Simulation summary

## Mo(110)/double-layer graphene coincidence interface containing Zr, lowest-energy site, 1 solute per 1.12 nm², 16:22 surface-cell match, 6.2° rotation, graphene strained -0.1% and -2.6%
r²SCAN+rVV10 results
remark: an idealized interface, with no sites tried inside the graphene
d_min(Zr-C) at the Zr solute: 2.52 Å
d_min(Zr-Mo) at the Zr solute: 2.84 Å
Bader partial charge of the Zr impurity atom: 1.33 e
Hirshfeld magnetic moment of the Zr solute: 0.00 μB
V_Vor(Zr solute): 16.7 Å³